Formula; Symmetry; Case; Theory; Result
BeGeSb2 (1 1 0) surface; I-42d, tetragonal; 8.2 Å thick layer; GGA-PBEsol; E_surf 0.8 J m⁻²
Sb2SSeTe; C2/m, monoclinic; -; r2SCAN+D3(BJ); ΔE_f -0.2 eV atom⁻¹